{"compound": "fluorite silica", "method": "DFT-LDA", "remark": "doubtful: it includes the strain energy of another functional's geometry", "relative total energy (Ima2 phase taken as zero) [meV/atom]": 1090}